Calculated properties

Cd5 Mg1 S2 Te4 (space group P3m1, no. 156), P = 1.5 GPa / HISS / calculated lowest direct band-gap energy E_dir 1.452 eV
CH4 (space group C2/c) / PBEsol+D3 / calculated lowest direct band-gap energy E_dir 7.872 eV